Calculated properties

| compound | space group | method | result |
|---|---|---|---|
| cubic LaYFe4 | F-43m, cubic | r2SCAN | E_form 0.14 eV per atom |
| hexagonal Li3Y3FeSb2 | P-62m, hexagonal | PBE | largest atomic magnetic moment 2.34 Bohr magnetons; magnetisation μ0M 0.00 T; abs(P(EF)) 0.0 %; energy change from FM to the most stable non-FM ordering -10 meV per magnetic atom |